1. amorphous mixed oxide of indium, gallium and zinc in the atomic proportions 1:2:1, In atom (neighbours O at 2.11, 2.19, 2.19, 2.26, 2.29 and 2.35 Å; nearest metal Ga at 3.12 Å; 4.2 Å from the defect) at an O vacancy holding one H (charge 0; as H on metal; the missing O was bonded to 1 In and 2 Ga; nearest metals In at 1.7 Å, Ga at 1.8 Å, In at 2.7 Å, Ga at 2.8 Å and Ga at 3.3 Å): HSE06 on r2SCAN geometries (remark: a learned potential made the glass; it may ionize in a larger cell; this form is never the stable one in HSE06) s-channel spin population in the atom's projector augmented-wave sphere 0.005 electrons, p contribution to the atom's net spin in its projector augmented-wave (PAW) sphere 0.002 electrons, atomic d spin population ρd within the PAW radius 0.000 electrons
2. gas-phase ion-pair formation e⁻ + 4-MeOC6H4NH2 → C6H6N⁺ (SMILES Nc1cc[c]cc1) + OCH3⁻ + e⁻, parent molecule: 4-methoxyaniline: B2GP-PLYP-D3(BJ)//ωB97X-D3(BJ) (remark: not checked against measurements) thermochemical onset at 0 K 10.45 eV
3. amorphous mixed oxide of indium, gallium and zinc in the atomic proportions 1:1:2, Zn atom (neighbours O at 1.87, 1.91 and 1.97 Å; nearest metal Ga at 3.05 Å; 2.57 Å from the defect) at an O vacancy (charge +1; the missing O was bonded to 2 Ga and 1 Zn; nearest metals Ga at 1.9 Å, Zn at 2.6 Å, Ga at 2.9 Å, Zn at 3.1 Å and Zn at 3.2 Å): DFT (r2SCAN) (remark: a learned potential made the glass; this form is never the stable one in HSE06) s-channel spin population in the atom's projector augmented-wave sphere 0.004 electrons, p contribution to the atom's net spin in its projector augmented-wave (PAW) sphere 0.007 electrons, atomic d spin population ρd within the PAW radius 0.007 electrons
4. shorted FeCAP made of (111)-oriented Pca21 Hf0.5Zr0.5O2 and Ru(0001) electrodes, 6 cation planes thick, ordered alloy, hcp Ru strained to fit the film, abrupt single-domain model, polarization counted from cubic fluorite, with 1/4 O removed for each outermost cation at its top interface, polarized toward the top interface: TASK on r2SCAN+rVV10 geometries (remark: the same calculation in HSE06 missed its lab check) Φn (P pointing away from the interface) 2.16 eV, φBn at the interface where P points from the film into the electrode 2.22 eV, hole Schottky barrier height with polarization pointing away from the interface 3.16 eV, hole SBH at the interface on the head side of the polarization vector 3.10 eV
5. InGaZnO4 (R3m) with Ta on 25% of the Ga sites (3.1×10²¹ cm⁻³), crystal with Ga and Zn in separate layers, periodic array of neutral dopants, at the undoped r2SCAN lattice, no spin-orbit coupling: HSE06 on r2SCAN geometries (remark: not checked against measurements; the mass is rough, as the band is strongly mixed; dopant states pin the Fermi level, so the carrier count is an estimate) band velocity relative to the undoped band's (corrected for the array's band folding, conduction band, at the level that 2 electrons per dopant would reach) 0.84
6. AlMe2(OiPr) adsorbed on AlN(0001), with NH2 on three in four of the top Al atoms and NH3 on the rest, molecular adsorbate, areal density 1.00 nm⁻²: HSE06-D3//r2SCAN+rVV10 (remark: not checked against measurements; the slab has an unscreened polarization field; counts from the monomer, though the vapour can be largely dimers) ΔE_ads (negative means binding) -1.61 eV
7. H interstitial in amorphous In-Ga-Zn-O (In:Ga:Zn = 2:1:1), realization no. 1 of the 171-atom cell: HSE06 (relaxed in HSE06) (remark: a learned potential made the glass; the activation energy is too high, to judge by measurements) minimax barrier for long-range diffusion starting at the lowest-energy site, charge state +1 1.21 eV
8. C15 CsBi2, structure optimized with r2SCAN: LAK + Boltzmann transport with a constant mean free path (remark: the same calculation in r2SCAN missed its lab check; without dispersion, so weakly bound layers or chains may lie too far apart) apparent carrier conc. n_Hall at 295 K (from magnitude of avg. RH) 14.1 ×10²² cm⁻³, ratio of Hall mobility to mean free path (in nm) at 295 K 0.292 cm²/Vs
9. a free-standing (-101) film of 8 cation layers cut from monoclinic (P21/c) ZrO2, with 3 HCl taken up on each face per 35 Å² cell: LDA on r2SCAN+rVV10 geometries (remark: not checked against measurements) surface energy σ (mean of both faces, relative to the crystal and free HCl at 0 K) -0.65 J/m^2, energy with respect to the bulk monoclinic (P21/c) phase and isolated HCl at 0 K -179.6 meV per cation, energy of adsorption on the initially bare film, per HCl (negative when energetically favoured) -1.596 eV
10. atomic F adsorbed on bare θ-TaN(0001), ending in Ta, 1.12 adsorbates per nm²: RPBE (remark: the same calculation in r2SCAN+rVV10 missed its lab check; the surface is metastable, as it has a lower form) ΔE_ads (negative means binding) -5.48 eV, adsorption energy per half F2 molecule consumed, free F2 as reference -4.50 eV
11. wurtzite CoO(0001) with 5.7 bridging OH per nm² (a model of native cobalt oxide), HfCl4 adsorbed on a full inhibitor layer of acetic acid (bound by AcOH + OH* → C2H3O2* + H2O; 5.7 per nm²), less one molecule per cell,, simulation cell cross-section 1.40 nm²: transition-state theory on HSE06-D3(BJ)//r2SCAN+rVV10 (remark: not checked against measurements; with estimated vibrations) Arrhenius E_des for intact molecular desorption at 250 °C 2.16 eV, log10 of the molecular desorption rate constant in s⁻¹ at 150 °C -7.8, log10 of the molecular desorption rate constant in s⁻¹ at 250 °C -2.8, log10 of the molecular desorption rate constant in s⁻¹ at 350 °C 0.5
12. wz-GaN with a cation-site Lu concentration of 16.7%, film orientation (0001), biaxial strain +1%, one Ga40Lu8N48 SQS, switching path: uniform, via layered hexagonal: r2SCAN+rVV10 average volume per cation in the transition-state structure 23.25 Å3, c/a ratio at the transition state 1.497, computed electronic band gap (at the transition state) 1.93 eV
13. clean (101)-oriented anatase-type TiO2 surface, C atom (in C3H9Si; bonded to 3 H and Si; one of 3 alike) of reacted SiMe3Cl (split into C3H9Si (on O) and Cl (on Ti)), adsorbate coverage of 0.86 per nm²: r2SCAN+rVV10 (remark: other products may be lower) smallest bonded C–H distance 1.09 Å, largest bonded C–H distance 1.10 Å, d(C–Si) 1.86 Å, height relative to the topmost heavy atom of the surface before adsorption 2.0 Å
14. ligand-exchange equilibrium [SiO(OH)3]⁻ + H4SiO4 ⇌ [Si(H2SiO4)(OH)3]⁻ + H2O in water, ligand, in any protonation state: silicate: LC-ωPBE-D3(BJ)/SMD//B3LYP-D4 with no outer waters (remark: not checked against measurements, and ωB97M-V/SMD's mean absolute error on binding constants is 8.1 log units) log K at 25 °C 3.4
15. w-GaN with 12.5% Ge and 4.17% compensating vacancies on the cation sublattice, zero pressure, one Ga40Ge6N48 SQS: hybrid DFT (HSE06) (remark: not checked against measurements) low-frequency dielectric constant for E ⊥ c, clamped cell 9.45, static dielectric constant along c at fixed strain 10.49
16. clean Mo(110) single-crystal surface, ordered monolayer of the thiol C12H10S (R-SH → RS* + ½ H2, R = biphenyl-4-yl), 3.58 molecules/nm², 1 per cell: BEEF-vdW on rev-vdW-DF2 geometries (remark: this kind of calculation missed its lab check; such changes were mostly too negative) coating-induced work function change -1.06 eV
17. the reaction HCl* + O* → OH* + Cl* on Si-terminated Mo3Si(110): harmonic transition-state theory on optB88-vdW//rev-vdW-DF2 (remark: the same calculation in rev-vdW-DF2 missed its lab check on barriers; no saddle was found on the path) lg(kf/s⁻¹) at 200 °C, site-normalised, unit coverages 13.0, lg(kf/s⁻¹) at 300 °C, site-normalised, unit coverages 13.1, lg(kf/s⁻¹) at 400 °C, site-normalised, unit coverages 13.1, base-10 logarithm of the per-site reverse rate constant in s⁻¹ at 300 °C and unit coverages 6.1
18. the gas-phase dissociation BH2(NHMe) → BH2 + NHMe: PBE0-D3(BJ)//ωB97X-D3(BJ) (remark: not checked against measurements) ΔE_diss(0 K) 5.74 eV
19. SiCl3CH3* dissociation to SiCl2CH3* + Cl* on the CoSi(100) surface exposing both Co and Si: RPBE//rev-vdW-DF2 (remark: an adsorbed state has a lower form, perhaps behind a barrier; DFT didn't follow the whole path; the reactant is unbound in this method, so this means little) activation energy from the adsorbed reactant 0.59 eV
20. strontium and tungsten co-doped tetragonal-phase ZrO2 (P42/nmc), at 3.12% and 3.12% of cation sites, respectively, zero pressure, one Zr30SrWO64 SQS: r2SCAN+rVV10 mean Bader charge on Sr atoms 1.59 e, mean Bader charge on Zr atoms 2.70 e, mean Bader charge on W atoms 3.09 e, mean Bader charge on O atoms -1.34 e
21. Al(EtCp)Cl adsorbed on Al/Ir-terminated IrAl(110): rev-vdW-DF2 Al–Cl bond length in the adsorbate 2.14 Å
22. wurtzite Al0.67Sc0.33N(0001) capacitor with short-circuited Pt(111) electrodes, 8 cation planes thick, ordered alloy with zigzag chains of the rarer cation, at -1% biaxial strain, fcc Pt strained to fit the film, abrupt single-domain model, planes counted from the interface that the polarization points away from: r2SCAN+rVV10 (remark: not checked against measurements) plane-resolved DOS at E = EF in cation plane no. 7 0.0079 per eV per cation, plane-resolved DOS at E = EF in cation plane no. 8 0.017 per eV per cation
23. decomposition of surface-bound HCOOH to surface-bound CHOH and oxygen adatom on Ir(211): r2SCAN+rVV10//rev-vdW-DF2 (remark: not checked against measurements) reaction energy E_rxn, non-interacting separate adsorbates -0.67 eV
24. O-deficient t-ZrO2 (P42/nmc) with 1.56% of O sites vacant and uncompensated, constrained to polar-phase (111) (ε_biaxial = -2%), own most stable orientation, Zr32O63 per cell: DFT (PBEsol) (remark: not checked against measurements) smallest pseudocubic lattice constant 5.049 Å, intermediate pseudocubic lattice parameter 5.050 Å, long-axis lattice parameter of the pseudocubic cell 5.184 Å